DFT results

α-cristobalite SiO2(101) slab with single (Q3) silanols at a coverage of 4.9 nm⁻², C atom (in a molecule with no bond to the surface; bonded to H, 2 C and Ru; C-C 1.41 to 1.42 Å, C-Ru 2.22 Å; one of 6 alike) of intact adsorbed (benzene)(1,3-cyclohexadiene)ruthenium, adsorbate coverage of 0.61 per nm² by PBEsol ΔSCF on r2SCAN+rVV10 geometries (remark: not checked against measurements) => core-level C 1s binding-energy shift (relative to C bonded to H, 2 C and Ru in gaseous Ru(C6H6)(chd), a mean over 6 such atoms) 0.02 eV